Calculated properties

* CaIn₂ [P6₃/mmc, No. 194], (112̄0) biaxial strain, ε = +4.5%: r2SCAN meta-GGA N(E) within ~0.2 eV of EF 0.155 states/eV per atom, elastic strain energy 26.37 meV per atom, avg. in-plane stress (+ = tension) 3.219 GPa
* Co2Pt2Fe [Imm2]: SCAN+rVV10 N(E) within ~0.2 eV of EF 0.646 states/eV per atom, spin polarization around the Fermi energy -50.58 %, largest atomic spin magnetic moment 3.080 μB
* Cu₃Se₂ [R32, No. 155], 12 GPa: r2SCAN+SOC N(E) within ~0.2 eV of EF 0.757 states/eV per atom
* CdOsCl₆ [R3̄, No. 148]: r2SCAN meta-GGA N(E) within ~0.2 eV of EF 0.457 states/eV per atom, spin polarization around the Fermi energy -100 %, largest atomic spin magnetic moment 1.472 μB
* Hf₂Rh [I4/mmm, No. 139]: optB86b-vdW N(E) within ~0.2 eV of EF 0.731 states/eV per atom, mean Fermi velocity ⟨vF⟩ 3.664 10⁵ m/s
* La2MnCo3As4 [P-4m2]: r2SCAN meta-GGA (remark: doubtful) N(E) within ~0.2 eV of EF 0.486 states/eV per atom
* CaAgCl₆ [R3̄m, No. 166]: v2-sregTM N(E) within ~0.2 eV of EF 0.270 states/eV per atom
* Nb₃Al₂Mo₄ [P3̄m1, No. 164]: DFT (PBEsol) N(E) within ~0.2 eV of EF 0.657 states/eV per atom, Voigt–Reuss–Hill shear modulus 71.51 GPa, Young's modulus (Voigt–Reuss–Hill average) 191.2 GPa, elastic stiffness coefficient c11 299.0 GPa, elastic stiffness coefficient c12 163.4 GPa, elastic stiffness coefficient c13 124.2 GPa
* Co₃Ga [I4/mmm, No. 139]: DFT (PBEsol) N(E) within ~0.2 eV of EF 1.490 states/eV per atom, mean Fermi velocity ⟨vF⟩ 1.980 10⁵ m/s, spin polarization around the Fermi energy -74.97 %, largest atomic spin magnetic moment 1.541 μB
* rhombohedral bismuth, (101̄0) biaxial strain, ε = +1%: r2SCAN meta-GGA N(E) within ~0.2 eV of EF 0.076 states/eV per atom, elastic strain energy 0.939 meV per atom, avg. in-plane stress (+ = tension) 0.426 GPa
* NbSiSe [P4/nmm, No. 129]: SOGGA N(E) within ~0.2 eV of EF 0.450 states/eV per atom
* PbSn2Cd2Te5 [I4mm]: DFT (PBEsol) N(E) within ~0.2 eV of EF 0.182 states/eV per atom
* CaScAu [P6̄2m, No. 189]: DFT (PBEsol) N(E) within ~0.2 eV of EF 1.088 states/eV per atom
* CuNb [Pm3̄m, No. 221], constrained to the CuZr lattice: LDA (VWN) N(E) within ~0.2 eV of EF 0.790 states/eV per atom, mean Fermi velocity ⟨vF⟩ 3.566 10⁵ m/s
* bcc vanadium: DFT-LDA N(E) within ~0.2 eV of EF 1.687 states/eV per atom, mean Fermi velocity ⟨vF⟩ 4.234 10⁵ m/s
* WTi₄ [C2/m, No. 12]: DFT-LDA N(E) within ~0.2 eV of EF 1.437 states/eV per atom